Calculated properties

amorphous multicomponent oxide with In, Ga and Zn cations in a mole ratio of 3:1:2, O atom (neighbours Zn at 1.98 Å (which has 4 O), Zn at 2.08 Å (4 O), In at 2.14 Å (3 O), In at 2.21 Å (6 O); 3.0 Å from the defect) at an O vacancy holding one H (charge 0; as H on metal; the missing O was bonded to 2 In and 1 Ga; nearest metals Ga at 1.8 Å, In at 2.4 Å, In at 2.5 Å, Ga at 3.1 Å and Zn at 3.2 Å); HSE06 on r²SCAN geometries (remark: a learned potential made the glass; it may ionize in a larger cell; this form is never the stable one in HSE06); s-orbital spin population in the atom's PAW sphere 0.005 electrons; p-electron spin moment of the atom within its PAW sphere 0.045 electrons